crystal, symmetry, method, mean electron mass [m_e]
MnGeF6, Fm-3m, r2SCAN+U, 0.56
C14H12ClN3OS, P-1, r2SCAN+rVV10, 3.10
francium magnesium selenide (Fr2MgSe2), Ibam, r2SCAN+rVV10, 0.23
CoMn2Fe3(PO4)6, P1, r2SCAN+U, 8.40
FeScTeO6, P42nm, r2SCAN+U, 4.10
Cr(SO4)2, P1, r2SCAN+U, 12.00
aluminum plutonium oxide (AlPuO3), Pm-3m, r²SCAN, 6.00
mercury zirconium sulfide (Hg2ZrS2), P-3m1, r2SCAN+rVV10, 0.44